formula & symmetry & case & method & result \\
\hline
monoclinic AlGa$_{2}$Rb$_{3}$Te$_{6}$ & #15 & - & HSE06 hybrid DFT & theoretical E$_{gap}$ 2.26 eV \\
IrSnSb & F-43m & (110) surface & r2SCAN meta-GGA & electron work function 4.64 eV \\
La6Sn6V5S22 & P-1 & - & r2SCAN+rVV10 & volume 21.9 Å3/atom \\
orthorhombic ZrAgCsSe$_{2}$S & #63 & - & r2SCAN meta-GGA & theoretical E$_{gap}$ 0.87 eV \\
cubic TcBaO$_{3}$ & #221 & - & r2SCAN meta-GGA & formation energy per atom -2.42 eV per atom \\
tetragonal Co$_{3}$Fe$_{13}$ & #123 & - & r2SCAN meta-GGA & volume 11.5 Å3/atom \\
BaAu3Ga4 & P4/mmm & - & r2SCAN meta-GGA & calculated density 9.73 g/cm³; formation energy with respect to competing phases -4 meV per atom; cohesion energy 3.44 eV per atom; Fermi-level density of states 0.36 per eV per atom \\
TaNbO5 & P-1 & - & r2SCAN+rVV10 & volume 11.9 Å3/atom \\
MgPdAu6 & Fmmm & - & r2SCAN meta-GGA & volume 17.1 Å3/atom \\
BaCaSc2O5 & P4/mmm & (101) surface & r2SCAN meta-GGA & surface energy 0.99 J/m² \\
tetragonal Al$_{3}$CuLa & #107 & (110) surface plane & r2SCAN meta-GGA & electron work function 3.84 eV \\
GdAg11GaAs3Se16 & Cm & (001) surface & r2SCAN+rVV10 & surface energy 0.39 J/m² \\
hexagonal Hf$_{2}$Sc$_{2}$HgN$_{3}$ & #194 & (10$\bar{1}$0) surface plane & DFT-LDA & surface energy 1.84 J/m² \\
Ni4GaSi7 & I-42m & - & r2SCAN meta-GGA & B$_{0}$ 164 GPa \\
monoclinic AlBiO$_{3}$ & #14 & - & r2SCAN+rVV10, with faces that a learned potential relaxed and DFT didn't & formation energy of a 5 nm nanoparticle from MLIP-relaxed slabs (no DFT relaxation) -2.208 eV per atom \\
HfZrIr2Sb2 & P-4m2 & - & r2SCAN meta-GGA & total magnetic moment per atom 0.00 μB/atom \\